Computed values

Task: estimate the ωB97X-D3(BJ) result for the metathesis reaction ZrCl4 + SiH2I2 → ZrCl3I + SiH2ClI in the gas phase.
Answer: entropy of activation at 298 K with respect to the free reactants (singlet channel, 1 bar standard state) -167.5 J/(mol K) and ΔE_ZPE (singlet TS minus separated reactants) 2.9 kJ mol⁻¹

Task: estimate the ωB97X-D3(BJ) result for the gas-phase silylation Si(CH3)3(N(CH3)2) + SiH4 → CH3Si(CH3)2SiH3 + HN(CH3)2.
Answer: entropy of activation at 298 K with respect to the free reactants (singlet channel, 1 bar standard state) -154.5 J/(mol K) and ΔE_ZPE (singlet TS minus separated reactants) 14.8 kJ mol⁻¹